DFT results

| formula | symmetry | system | functional | remark | result |
|---|---|---|---|---|---|
| Si(110) covered with hydrogen except at the reacting site | - | band of the bend of SiH bonded to three Si (4 modes per cell) at the reacting site after the step H2O(g) → OH* + H* (at two bonded surface atoms (bare Si and bare Si)), cell area 1.3 nm² | r²SCAN+rVV10 | the product may have lower forms | ω$_{harm}$ (intensity-weighted mean) 634 cm^-1; harmonic vibrational frequency upon H-to-D isotopic substitution 478 cm^-1 |
| the reaction Al(C2H5)3* + RuCl2(CO)3* → Al(C2H5)3Cl* + RuCl(CO)3* on Al/Ru-terminated RuAl(110) | - | - | RPBE//rev-vdW-DF2 | the barrier may be too low, as DFT didn't follow the whole path | activation barrier from reactants adsorbed at infinite separation 0.95 eV |
| a-Ga-Zn-O (cation ratio Ga:Zn = 1:5) | - | O atom (bonded to 4 Zn; 3.37 Å from the defect) at an O vacancy holding one H (charge +1; as H on metal; the missing O was bonded to 1 Ga and 2 Zn; nearest metals Zn at 1.7 Å, Zn at 1.9 Å, Ga at 2.4 Å, Zn at 2.8 Å and Zn at 2.8 Å) | r²SCAN | not checked against measurements; a learned potential made the glass; without the cell's charged background, about 0.2 eV higher per unit of positive charge; with the core hole its sign may differ | initial-state O 1s binding energy relative to the average for oxygen in the defect-free film -0.28 eV; initial-state chemical shift of the O 1s XPS binding energy from the same atom's defect-free value 0.01 eV |
| the aqueous cleavage of the Sn-O bond of SnF3-OSn(OH)3 (a cluster model of SnO2) by H2O2 (keeping its O-O bond) | - | 3 further explicit waters, etchant at 1 mol/L, a path on which the metal first binds the new group | PBE0-D3(BJ)/SMD//B3LYP-D4 | this method missed its lab check; includes the metal's uptake of water; the metal may hold too few waters; forms with a further bridge, which can be much lower, were left out | Gibbs free energy change from the separated reactants to the product complex at 25 °C -110.4 kJ mol⁻¹ |
| C_N-doped cubic BN (F-43m) at 6.25% N-site occupancy (5.3×10^21 cm^-3) | - | periodic charge-neutral doping, pristine r2SCAN lattice constants, SOC not included | LAK on r²SCAN geometries | not checked against measurements | Ē(C p, VB) − E$_{VBM}$ -1.39 eV; bottom of the C p level in the valence band (above the valence band edge) -1.61 eV; top of the C p-like level in the VB relative to the VBM -1.19 eV; filling fraction of the C p level lying in the VB 100 %; share on C of the C p level in the valence band 29 % |
| all-amorphous Al$_{2}$O$_{3}$-on-InGaZn$_{4}$O$_{7}$ stack | - | Zn atom (bonded to 4 O at 1.94 to 2.14 Å; 2.8 Å from the defect's centre; 0.4 Å into the amorphous InGaZn4O7 from the interface) at an O vacancy with added F (charge +1; 1.0 Å into the amorphous InGaZn4O7 from the interface) in a stack | PBEsol ΔSCF on HSE06 geometries | atoms' shifts narrowly missed their lab check; one small model of the interface; includes a wider rearrangement of the stack | E$_{B}$ − ⟨E$_{B}$⟩ for Zn 2p (average taken inside the amorphous InGaZn$_{4}$O$_{7}$ without the defect) 1.06 eV; Zn 2p binding energy shift due to initial-state effects, relative to the line averaged over the interior of the amorphous InGaZn$_{4}$O$_{7}$ before the defect is introduced 0.91 eV; ΔBE(Zn 2p), final-state component, w.r.t. avg. BE inside defect-free a-InGaZn$_{4}$O$_{7}$ 0.15 eV |
| Mo | Im-3m | ordered alloy with Ag on 1 of 16 Mo sites, neutral Mo15Ag cell of symmetry Pm-3m, in tension along [100], other stresses relaxed | r²SCAN | - | lateral strain ε$_{lat}$ normal to the plane containing the load axis and [010] at 1% longitudinal tensile strain -0.3 %; lateral strain ε$_{lat}$ normal to the plane containing the load axis and [010] at 2.5% longitudinal tensile strain -0.7 %; lateral strain ε$_{lat}$ normal to the plane containing the load axis and [010] at 5% longitudinal tensile strain -1.4 %; lateral strain ε$_{lat}$ normal to the plane containing the load axis and [010] at 7.5% longitudinal tensile strain -2.1 %; lateral strain ε$_{lat}$ normal to the plane containing the load axis and [010] at 10% longitudinal tensile strain -2.9 %; lateral strain ε$_{lat}$ normal to the plane containing the load axis and [010] at 11.2% longitudinal tensile strain -3.3 % |
| hydroxylated monoclinic HfO$_{2}$($\bar{1}$11) slab carrying 2.3 bridging and 2.3 terminal OH groups per square nanometer | - | gain peak (mostly the O-H stretch of OH bonded to Hf and Ru) in the infrared difference spectrum (after less before, reacting groups only, field normal to the surface, 20 cm-1 line width) of the step O-H* + Ru(EtCp)(dmpd) → O-Ru(EtCp)* + Hdmpd (dmpd = 2,4-dimethylpentadienyl), cell area 1.3 nm² | r²SCAN+rVV10 | not checked against measurements; the product may have lower forms | IR intensity gain per cell, expressed as a single line of equal peak height 2.4 km/mol |
| ZrHfO$_{4}$ | Pc | H$_{i}$-W$_{Hf}$, M$_{tot}$ = 1 μ_B at q = -2, M$_{tot}$ = 0 μ_B at q = -3, metastable state at q = -3 | HSE06 | the host also self-traps holes; such values missed their lab check | emission FWHM at 0 K for hole capture in charge state -3 0.46 eV |
| amorphous multicomponent oxide with In, Ga and Zn cations in a mole ratio of 1:3:6 | - | Zn atom (bonded to 4 O at 1.94 to 2.02 Å), defect-free, melt-quenched sample 5 | HSE06 on r²SCAN geometries | such values missed their lab check; a learned potential made the glass | zinc-67 quadrupolar coupling C_Q 18.6 MHz |
| surface-bound SiCl$_{3}$N(CH$_{3}$)$_{2}$ on (210)-oriented HfSi (silicon termination, axial lengths b < c < a) | - | - | detailed balance with unit sticking on r²SCAN+rVV10//rev-vdW-DF2 | the same calculation in rev-vdW-DF2 missed its lab check on binding energies | base-10 logarithm of the desorption rate constant in s⁻¹ at 200 °C 8.7; base-10 logarithm of the desorption rate constant in s⁻¹ at 300 °C 10.3; base-10 logarithm of the desorption rate constant in s⁻¹ at 400 °C 11.5 |
| dicobalt hexacarbonyl tert-butylacetylene adsorbed on fluorinated bixbyite Y2O3(111), with 3.1 bridging F per nm² | - | adsorbed without dissociation, 0.52/nm² | HSE06-D3//r²SCAN+rVV10 | not checked against measurements; a bond of the surface opens | E$_{ads}$ (negative for stable adsorption) -1.77 eV |
| a-In-Zn-O (cation ratio In:Zn = 1:5) | - | O atom (bonded to 2 In and 3 Zn; 3.96 Å from the defect) at an O vacancy (charge +2; the missing O was bonded to 2 In and 2 Zn; nearest metals In at 2.4 Å, In at 2.5 Å, Zn at 2.6 Å, Zn at 2.6 Å and Zn at 3.4 Å) | r²SCAN | such values missed their lab check; a learned potential made the glass | C_Q(¹⁷O) -1.03 MHz; asymmetry η$_{Q}$ of the quadrupole coupling tensor 0.82 |
| Si-Si scission by F⁻(aq) (Si model cluster: Si(OH)$_{3}$-SiH(SiH$_{3}$)$_{2}$) | - | extra explicit waters: 3, etchant: 1 M, mechanism: associative | LC-ωPBE-D3(BJ)/SMD//B3LYP-D4 | this method missed its lab check | effective activation Gibbs energy at 25 °C (maximum rise above the lowest preceding minimum, reactants included) 51.3 kJ mol⁻¹; lg(k/s⁻¹) per bond from Eyring theory at 25 °C and c(etchant) = 1 mol/L 3.8 |
| Zn/Ti co-substituted wurtzite AlN with cation-site fractions of 16.7% Zn and 16.7% Ti | - | uniform switching path through layered-hexagonal, (0001) film, ε$_{biax}$ = 0%, one quasirandom Al$_{32}$Zn$_{8}$Ti$_{8}$N$_{48}$ cell | r²SCAN+rVV10 | - | mean anion–cation relative displacement 1.173 Å; average dynamical charge per anion along the switching path -2.99 e |
| OsAl | Pm-3m | Y on Os's site, rich limits set by the pure elements or spontaneous vacancies, ignoring other compounds | PBEsol on r²SCAN geometries | not checked against measurements | dissolution energy of Y from bulk Y (Os-rich) 1.30 eV; dissolution energy of Y from bulk Y (Al-rich) 0.59 eV |